First-principles data

At the r2SCAN+U level, KNdMnWO₆ (P2₁, No. 4) (remark: 4f moments left out) shows a max. atomic moment of 4.17 μB, a magnetization of 0.00 T and a FM stabilisation energy against the most favourable competing order of -4 meV per magnetic atom.
At the r2SCAN+U level, rubidium gadolinium molybdenum oxide (Rb₅GdMo₄O₁₆) (P2/m, No. 10) (remark: the magnetic order is undecided) shows a max. atomic moment of 6.86 μB, a magnetization of 0.17 T and a FM stabilisation energy against the most favourable competing order of 0.0 meV per magnetic atom.